Q: What does ωB97X-D3(BJ) give for gaseous GaCl3(NHMe2)⁻ (doublet, anion of: trichloro(dimethylamine)gallium)?
A: The ZPE is 2.698 eV.

Q: What does HSE06 + transition-state theory with a kT/h prefactor give for germanium dangling bond with two Ge neighbors and one O neighbor, near the interface between Ge(001) and Al2O3 (0.3 Å into the Ge from interface 2, the lower (001) face of Ge against Al2O3, total charge +1, reaction: among the atoms of Ge-H + H in a bond of the channel, a step that breaks Ge-H, Ge-H, Ge-H and O-Al and forms Ge-H, Ge-Ge and O-H) (remark: one path at one site in one model; a more direct path may be much lower; not checked against measurements)?
A: The log10 of the zero-point-energy-corrected forward reaction frequency in Hz (s⁻¹) at 125 °C is 9.6, the log10 of the zero-point-energy-corrected forward reaction frequency in Hz (s⁻¹) at 400 °C is 11.2, the log10 of the backward rate constant in s⁻¹, including ZPE correction, at 125 °C is -17.2 and the log10 of the backward rate constant in s⁻¹, including ZPE correction, at 400 °C is -4.6.

Task: estimate the transition-state theory on HSE06-D3(BJ)//r²SCAN+rVV10 result for CF3C2H4SH adsorbed on amorphous SiO2 surface with an OH density of 4.1 nm⁻² (supercell area of 1.45 nm²) (remark: not checked against measurements; one patch of a glass that a learned potential made; the slab has a lower form).
Answer: Arrhenius activation energy Ea,des for desorption of the intact molecule, T = 250 °C 0.65 eV, decadic logarithm of the molecular desorption rate constant in s⁻¹ at 150 °C 9.6, decadic logarithm of the molecular desorption rate constant in s⁻¹ at 250 °C 11.1, decadic logarithm of the molecular desorption rate constant in s⁻¹ at 350 °C 12.1 and decadic logarithm of the molecular desorption rate constant in s⁻¹ at 450 °C 12.8

Q: What does optB88-vdW//rev-vdW-DF2 give for the transfer of the acetylacetonate ligand from adsorbed Al(acac)Cl to the Al/Sc-terminated Al3Sc(111) surface to give adsorbed AlCl (acac: acetylacetonate) (remark: this method puts whole depositions too far uphill)?
A: The surface reaction energy ΔE, each adsorbate in its own cell is 0.14 eV.

Task: estimate the harmonic transition-state theory on r²SCAN+rVV10//rev-vdW-DF2 result for Ti(CH3)Cl3(a) → Ti(CH2)Cl3(a) + H(a) on the Si-terminated (111) face of TiSi2, Strukturbericht C54 (remark: the same calculation in rev-vdW-DF2 missed its lab check on barriers).
Answer: 200 °C forward rate constant, log10(k/s⁻¹) 4.0, 300 °C forward rate constant, log10(k/s⁻¹) 5.5, 400 °C forward rate constant, log10(k/s⁻¹) 6.6, log10 of the backward rate constant in site⁻¹ s⁻¹ at 300 °C and unit coverages 5.4 and reactive sticking coefficient at 300 °C (log10) -3.6

Task: estimate the r²SCAN result for rs-AlN with 6.25 cation% Zn and 2.08 cation% W (relaxed lattice parameters and positions (zero stress), one Al44Zn3WN48 SQS, no configurational averaging) (remark: the same calculation in r2SCAN+rVV10 missed its lab check).
Answer: energy difference from the wurtzite phase, E − E_wurtzite 351.8 meV per formula unit

Task: estimate the HSE06 on r²SCAN geometries result for a Zn atom (bonded to 5 O at 1.99 to 2.35 Å) in InGaZnO4 quenched into the amorphous state at 270 K ps⁻¹ (melt-quench model no. 5, without defects) (remark: such values missed their lab check; a learned potential made the glass).
Answer: C_Q (e²qQ/h) of ⁶⁷Zn 22.8 MHz

Task: estimate the r²SCAN result for interstitial C at the coincidence interface of CoAl(110) with Si-terminated 3C-SiC(111) (area per solute 0.90 nm², supercell with 8:11 surface cells, rotation angle 12.4°, in-plane strains in SiC of 3.1% and -3.3%) (remark: not checked against measurements; an idealized interface, with no sites tried inside the SiC; the host has moments that may be an artifact; may not be fully relaxed; the interface was relaxed in a higher electronic state).
Answer: energy of the solute at its most stable segregation site minus that at an interstitial site in bulk CoAl -2.40 eV

Task: estimate the PBE0-D3(BJ) result for gaseous TaF4(NH2).
Answer: minimum Ta-F distance from the central atom to a ligand 1.857 angstrom, longest center-to-ligand Ta-F distance 1.877 angstrom, Ta-N bond length (central atom to ligand) 1.941 angstrom, intrinsic atomic orbital (IAO) charge of the central Ta atom 2.13 e and q(Ta) of the central atom from Bader analysis 3.14 e

Task: estimate the r²SCAN result for the (110) bcc Nb/(0001) hcp Ru heterojunction (lower crystal first, 9:11 ratio of surface cells, max. strain 0.1%, 5° between close-packed directions of adjacent crystals) (remark: an idealized interface).
Answer: out-of-plane layer separation Δz across the Ru-on-Nb interface 2.30 angstrom and shortest Nb-Ru nearest-neighbor distance across the Ru-on-Nb interface 2.54 angstrom

Q: What does PBEsol ΔSCF on r²SCAN+rVV10 geometries give for an F atom (bonded to 3 Mo of the surface) of adsorbed atomic F on bare Mo(110) (coverage 0.89 per nm²) (remark: not checked against measurements)?
A: The chemical shift of the fluorine 1s binding energy relative to fluorine bonded to hydrogen in HF vapour, corrected by adding the work function of the adsorbate-free surface is -4.85 eV.

Task: estimate the PBEsol (partly with r²SCAN force constants) + T-matrix and Boltzmann transport result for the point defect Ge_{C} in diamond (C) (charge state 0, 1×10²⁰ defects per cm³) (remark: the same calculation in r2SCAN missed its lab check).
Answer: mean phonon-defect scattering rate τ⁻¹ at 4 THz from the force-constant perturbation VK alone 0.077 ns⁻¹, mean phonon-defect scattering rate τ⁻¹ at 6 THz from the force-constant perturbation VK alone 0.41 ns⁻¹, mean phonon-defect scattering rate τ⁻¹ at 8 THz from the force-constant perturbation VK alone 1.5 ns⁻¹, mean phonon-defect scattering rate τ⁻¹ at 12 THz from the force-constant perturbation VK alone 11 ns⁻¹, mean phonon-defect scattering rate τ⁻¹ at 16 THz from the force-constant perturbation VK alone 85 ns⁻¹ and mean phonon-defect scattering rate τ⁻¹ at 24 THz from the force-constant perturbation VK alone 62 ns⁻¹

Task: estimate the r²SCAN result for an In atom (bonded to 6 O at 2.06 to 2.58 Å) in amorphous oxide of In and Zn in the atomic ratio 5:1 (melt-quench model no. 1, without defects) (remark: such values missed their lab check, which had only other elements; a learned potential made the glass).
Answer: ¹¹⁵In NMR quadrupolar coupling parameter C_Q -307 MHz and quadrupole asymmetry parameter η 0.48

Q: What does r²SCAN+rVV10 give for the ligand transfer F* + NbCl5 → Cl* + NbFCl4, which hands Cl to a top Hf atom (originally bonded to 5 F and 1 O) on amorphous HfO2 with 6.7 F per nm² (1.19 nm² cell) (remark: one patch of a glass that a learned potential made; the surface is metastable, as it has a lower form)?
A: The Cl-Hf separation at the saddle point (bond formed in the reaction) is 2.55 angstrom, the Nb-F separation at the saddle point (bond formed in the reaction) is 2.06 angstrom, the interatomic Nb-Cl distance in the activated complex (bond cleaved by the reaction) is 3.11 angstrom, the F–Hf distance at the saddle point, shorter of two bonds broken by the reaction is 2.22 angstrom, the F-Hf interatomic distance at the saddle point, longer of two bonds the reaction breaks is 2.31 angstrom and the lower bound on the imaginary frequency of the transition state is 65 1/cm.

Q: What does rev-vdW-DF2 + harmonic transition-state theory give for near-surface diffusion of O away from the bulk in Al/Rh-terminated RhAl(110) (surface coverage of 5.3 O atoms per nm², 4 per supercell, most weakly adsorbed atom going from its most favorable site no deeper than 2.15 Å to its most favorable surface site, the rest left on the surface) (remark: not checked against measurements)?
A: The log₁₀(k/s⁻¹) at 200 °C is 11.6, the log₁₀(k/s⁻¹) at 300 °C is 11.8 and the log₁₀(k/s⁻¹) at 400 °C is 12.0.

Task: estimate the harmonic transition-state theory on RPBE//rev-vdW-DF2 result for Al(N(CH3)2)I* → Al(N(CH3)2)* + I* on Al-terminated Al3Ti(110).
Answer: 200 °C forward rate constant, log10(k/s⁻¹) 2.4, 300 °C forward rate constant, log10(k/s⁻¹) 4.2, 400 °C forward rate constant, log10(k/s⁻¹) 5.4 and log10 of the backward rate constant in site⁻¹ s⁻¹ at 300 °C and unit coverages 10.5

Q: What does r²SCAN+rVV10 give for the band of the P-H stretch of PH2 bonded to Ge (one mode per cell) at the reacting site after the step PH3(g) → PH2* + H* (at the two atoms of one dimer (bare Ge and bare Ge)) on bare Si(001)-2×1 (simulation cell of 2.4 nm²) (remark: the product may have lower forms)?
A: The harmonic frequency is 2339 1/cm, the Morse-corrected vibrational frequency is 2245 1/cm and the harmonic frequency with H replaced by D is 1679 1/cm.

Q: What does RPBE//rev-vdW-DF2 give for Cu2Al3 in P-3m1?
A: The ΔHf is -0.15 eV atom⁻¹.

Task: estimate the HSE06 on r²SCAN geometries result for a Zn atom (neighbours O at 1.95, 1.96 and 1.99 Å; nearest metal Zn at 2.86 Å; 1.92 Å from the defect) at an O vacancy (charge +1; the missing O was bonded to 1 Ga and 3 Zn; nearest metals Ga at 1.7 Å, Zn at 1.9 Å, Zn at 2.2 Å, Zn at 2.7 Å and Zn at 3.3 Å) in amorphous oxide of Ga and Zn in the atomic ratio 1:5 (remark: a learned potential made the glass; the structure isn't a minimum in HSE06; this form is never the stable one in HSE06).
Answer: atomic s spin population ρs in the PAW sphere 0.041 electrons, p-projected spin density integrated over the atomic PAW sphere 0.047 electrons and net spin of d character in the atom's projector augmented-wave sphere 0.007 electrons

Task: estimate the r²SCAN+rVV10 result for the reaction AlCl3(NH3)* + NH3(g) → AlCl3(NH3)2* at a top Al atom (originally bonded to 3 O) on α-Al2O3 (0001), clean surface (cell area 1.37 nm²) (remark: not checked against measurements; a state may be metastable).
Answer: energy of reaction for ligand uptake -1.36 eV

Task: estimate the r²SCAN result for the N_O defect in amorphous Ga2O3 (site: O, original bonds: O–Ga 1.79 Å, O–Ga 1.86 Å, O–Ga 1.98 Å) (remark: a learned potential made the glass; not checked against measurements, and a related check on crystals missed; one site in one model).
Answer: E(−1/+1) - E_VBM 0.77 eV

Q: What does PBEsol + non-self-consistent spin-orbit coupling on rescaled r²SCAN geometries give for a freestanding 4.04 nm thick membrane with (110) surface orientation, made of W in Im-3m (18 monolayers, 300 K, transport along [1-1-1]) (remark: not checked against measurements)?
A: The conductance per unit width in the ballistic limit (Fermi energy shifted by -0.2 eV) is 44.4 G₀/nm, the conductance per unit width in the ballistic limit (Fermi energy shifted by -0.1 eV) is 44.9 G₀/nm, the conductance per unit width in the ballistic limit (Fermi energy shifted by +0.1 eV) is 50.2 G₀/nm and the conductance per unit width in the ballistic limit (Fermi energy shifted by +0.2 eV) is 55.1 G₀/nm.

Task: estimate the r²SCAN+rVV10 result for AlN (wurtzite), La content 8.33% of cation sites (zero stress, single Al44La4N48 SQS, homogeneous polarization switching via the nonpolar h-BN-like phase) (remark: not checked against measurements).
Answer: polarization switching barrier 274.6 meV per formula unit, energy offset of the reversed-polarization state from the starting state, without dopant migration 1.0 meV per formula unit and spontaneous polarization Ps (half the switched charge along c) 127.3 μC/cm²

Task: estimate the r²SCAN result for an extra Ge atom in amorphous TaN (relaxed from the largest voids, mean over sites) (remark: a learned potential made the glass).
Answer: Bader charge of Ge at its equilibrium site -0.47 e, Ge Bader volume at the local minimum 18.5 Å^3, magnetic moment on Ge at its relaxed site 0.0 Bohr magnetons and minimum interatomic distance to Ge at its resting site 2.42 angstrom